Calculated properties

W2TiMoTe8 in No. 25 was studied in HSE03, where its DOS within ~0.4 eV of E$_F$ equals 0.336 states/eV per atom.
Within r²SCAN, Cu$_2$AgAsSe$_4$ in Pmn2$_1$ (lattice parameters set to AgCu$_2$AsS$_4$ values) is found to have a DOS within ~0.4 eV of E$_F$ of 0.570 states/eV per atom.
Within r2SCAN+D4, GaMgP in P4/nmm is found to have a DOS within ~0.4 eV of E$_F$ of 0.308 states/eV per atom.
Within MVS, B2 TiCo in Pm-3m is found to have a DOS within ~0.4 eV of E$_F$ of 0.717 states/eV per atom, a DOS spin polarization near E$_F$ of 64.52 % and a largest atomic spin magnetic moment of 1.395 μ_B.
Within PBEsol+SOC, Y2Co4SiGeAs2 in Amm2 is found to have a DOS within ~0.4 eV of E$_F$ of 0.647 states/eV per atom, a largest atomic spin magnetic moment of 0.600 μ_B and a largest orbital moment magnitude on any atom of 0.033 μ_B.
Within revTPSS, MnCo3Se4 in P-43m (remark: doubtful: the run may have ended in a false, metastable or unconverged electronic or spin state) is found to have a DOS within ~0.4 eV of E$_F$ of 1.059 states/eV per atom, a DOS spin polarization near E$_F$ of -14.41 % and a largest atomic spin magnetic moment of 3.246 μ_B.
Within PBEsol, V3Ti in Cmmm is found to have a DOS within ~0.4 eV of E$_F$ of 1.645 states/eV per atom and an ω$_{max}$(Γ) of the simulation cell of 260.7 cm⁻¹.
Within HSE06, MgLa2GaN in P4/mmm is found to have a DOS within ~0.4 eV of E$_F$ of 0.281 states/eV per atom and an ω$_{max}$(Γ) of the simulation cell of 451.3 cm⁻¹.
Mg5CdIr4Ag2 in I4/mmm was studied in PBEsol, where its DOS within ~0.4 eV of E$_F$ equals 0.394 states/eV per atom, its ω$_{max}$(Γ) of the simulation cell equals 342.4 cm⁻¹ and its mixing energy relative to Mg$_3$Ir$_2$Ag and Cd$_3$Ir$_2$Ag in the P4/mmm structure equals 12.71 meV/atom.
Within r²SCAN, MoVSiGe$_3$ in Cm is found to have a DOS within ~0.4 eV of E$_F$ of 0.350 states/eV per atom, an ω$_{max}$(Γ) of the simulation cell of 338.1 cm⁻¹ and a mixing energy relative to VMoSi$_4$ and VMoGe$_4$ in the C2/m structure of 19.55 meV/atom.
Al$_3$Ti in I4/mmm (lattice parameters set to CrAl$_3$ values) was studied in r²SCAN, where its DOS within ~0.4 eV of E$_F$ equals 0.485 states/eV per atom and its ω$_{max}$(Γ) of the simulation cell equals 401.9 cm⁻¹.
BiFeTiNaO$_6$ in R3 was studied in revTPSS, where its DOS within ~0.4 eV of E$_F$ equals 0.241 states/eV per atom, its DOS spin polarization near E$_F$ equals -87.85 % and its largest atomic spin magnetic moment equals 1.677 μ_B.